The Sn-N pair (SnSi–NSi) in Si (charge +1, atom: N with 3 Si at 1.96 Å and 1 Sn at 2.41 Å, part of the defect) was studied in r2SCAN ΔSCF (remark: such values missed their lab check; one k-point can split like atoms by about 0.3 eV), where its initial-state part of the N 1s shift (relative to N on Si's site at charge -1) equals 2.08 eV.